Computed values

| crystal | symmetry | case | functional | remark | electron effective mass [m_e] |
|---|---|---|---|---|---|
| O3SnSr | No. 74 | uniaxial ε_[010] = +3.6%, ε⊥ = 0 | r²SCAN | - | 0.32 |
| C2H6N4Se2 | P21/c | +1.5% biaxial strain in the (001) plane | r2SCAN+D3(BJ) | - | 2.98 |
| LiNaSe2Zn | No. 156 | - | PBEsol | - | 0.13 |
| AuSeTl | No. 63 | - | LDA | doubtful: the gap is so narrow that the bands may be inverted | 0.20 |